Calculations on Ni2SiO6 (space group P-31m) with r²SCAN, without spin-orbit coupling, at 300 K yield a conduction-band density of states effective mass of 0.85 m_0 and a hole density-of-states effective mass of 2.63 m_0.
With r²SCAN+rVV10, without spin-orbit coupling, at 300 K, we obtain for ZrSeS (space group P3m1) a conduction-band density of states effective mass of 2.05 m_0 and a hole density-of-states effective mass of 1.60 m_0.
With DFT-r2SCAN, we obtain for Ca2OCl2 (space group Ibam) a conduction-band density of states effective mass of 0.73 m_0, a hole density-of-states effective mass of 10.43 m_0, a smallest vertical gap to the next band up among states near the conduction band edge of 1.22 eV, a m*$_{e}$ along the lightest axis of 0.54 m_0, an effective electron mass m$_{n}$* in the direction of largest mass of 1.08 m_0 and an abs(E$_{c}$↑ − E$_{c}$↓) of 0.00 eV.
Calculations on CuSi$_{2}$P$_{3}$ (space group P3$_{1}$) with r²SCAN+rVV10, without spin-orbit coupling, at 300 K yield a conduction-band density of states effective mass of 1.93 m_0 and a hole density-of-states effective mass of 0.60 m_0.
With r²SCAN, without spin-orbit coupling, at 300 K, we obtain for Se2S (space group P2/c) a conduction-band density of states effective mass of 2.17 m_0 and a hole density-of-states effective mass of 1.63 m_0.
Calculations on Sr2OI2 (space group Ibam) with DFT-r2SCAN yield a conduction-band density of states effective mass of 0.54 m_0, a hole density-of-states effective mass of 3.55 m_0, a smallest vertical gap to the next band up among states near the conduction band edge of 1.10 eV, a m*$_{e}$ along the lightest axis of 0.43 m_0, an effective electron mass m$_{n}$* in the direction of largest mass of 0.88 m_0 and an abs(E$_{c}$↑ − E$_{c}$↓) of 0.00 eV.
Calculations on CsV4S8 (space group C2) with DFT-r2SCAN yield a conduction-band density of states effective mass of 3.77 m_0, a hole density-of-states effective mass of 5.57 m_0, a smallest vertical gap to the next band up among states near the conduction band edge of 0.06 eV, a m*$_{e}$ along the lightest axis of 1.00 m_0, an abs(E$_{c}$↑ − E$_{c}$↓) of 0.00 eV and a vertical energy gap from the conduction band edge to the next band up of 0.15 eV.
Calculations on InScSe$_{2}$ (space group R$\bar{3}$m) with r²SCAN+rVV10, without spin-orbit coupling, at 300 K yield a conduction-band density of states effective mass of 2.63 m_0 and a hole density-of-states effective mass of 0.26 m_0.